r2SCAN molecular dynamics predicts that the recoil ejection of TiCl from the surface of chlorinated rutile TiO2(110), with 2.6 terminal Cl and 2.6 bridging Cl per nm² (kick along the outward normal to the group TiCl as a whole, which has 5 Ti-O bonds to the surface and whose Ti lies 2.21 Å below the highest atom, 1.15 nm² cell at 0 K, one trajectory after a recoil of 23.34 eV) has a restoring force on TiCl at 71.56 fs of 2.25 eV/Å, a restoring force on TiCl at 88.51 fs of 1.61 eV/Å, a restoring force on TiCl at 110.74 fs of 0.91 eV/Å, a restoring force on TiCl at 132.77 fs of 0.57 eV/Å and a restoring force on TiCl at 159.53 fs of 0.39 eV/Å.

r2SCAN molecular dynamics predicts that the recoil ejection of TiCl from the surface of initially bare TiN(100), then modified (N replaced by 3 Cl: 2.8 per nm²) (kick along the outward normal to the group TiCl as a whole with ligands that it shared with its neighbours, which has 1 Ti-N, 3 Ti-Cl and 1 Cl-Ti bonds to the surface and whose Ti lies 0.48 Å below the highest atom, 0.71 nm² cell at 0 K, one trajectory after a recoil of 10.74 eV) has a restoring force on TiCl at 89.75 fs of 2.12 eV/Å, a restoring force on TiCl at 110.06 fs of 1.72 eV/Å, a restoring force on TiCl at 132.97 fs of 1.06 eV/Å and a restoring force on TiCl at 159.8 fs of 0.57 eV/Å.